Calculated properties

We ran rSCAN on the (110) surface of zinc-blende GaAs (F-43m) (4.1 Å film) and found that its VBM depth below vacuum is 5.57 eV. When the (110) surface of GaAs (F-43m) is measured, the ionisation energy is 5.49 eV ((110) face, photothreshold).

We ran DFT-r2SCAN on the (11-20) surface of K4HgP2 (R-3m) (11.2 Å film) and found that its VBM depth below vacuum is 2.73 eV.

We ran DFT (LDA) on the (001) surface of MgTe (Fm-3m) (9.0 Å film) and found that its VBM depth below vacuum is 5.22 eV.

When a nanosheet of BrGe2P (Pmn21, no. 31) (1 layer) is calculated with DFT-PBE, the VBM depth below vacuum is 5.47 eV.

When the (100) surface of Zr4CP4 (I4/mmm) (4.6 Å film) is calculated with DFT-PBEsol, the VBM depth below vacuum is 4.30 eV.

We ran PBE+D4 on a (110)-oriented surface of B2 ClK (8.1 Å film) and found that its VBM depth below vacuum is 5.40 eV. When ClK (phase not stated) is measured, the ionisation energy is 8.6 eV (valence band below vacuum level, electron absorption).

When a (001)-oriented surface of rock-salt AgCl (Fm-3m, no. 225) (16.8 Å film) is calculated with DFT-PBE, the VBM depth below vacuum is 5.55 eV. Experiment gives AgCl (Fm-3m) an ionisation energy of 7.55 eV (UPS).

When a sheet of Zr8S8Te3Se5 is calculated with DFT-PBEsol, the VBM depth below vacuum is 5.15 eV.

When a (11-20)-oriented surface of NaSbTe2 (P3m1, no. 156) (7.8 Å film) is calculated with HSE06@PBE (remark: doubtful: the cells may differ in a second way, such as a distortion that only some of them made, so their differences needn't come from the stated change), the VBM depth below vacuum is 5.42 eV.

When a (0001)-oriented surface of quartz (O2Si) (P3221, no. 154) (9.1 Å film) is calculated with PBE+D3(BJ), the VBM depth below vacuum is 8.42 eV. When O2Si (amorphous) is measured, the ionisation energy is 9.4 eV.

We ran DFT (LDA) on a (110)-oriented surface of As2GeMg (I-42d, no. 122) (10.6 Å film) and found that its VBM depth below vacuum is 5.27 eV.

When a nanosheet of ClHf2PS2 (Pm, no. 6) (2 layers) is calculated with optB86b-vdW (remark: doubtful), the VBM depth below vacuum is 5.51 eV.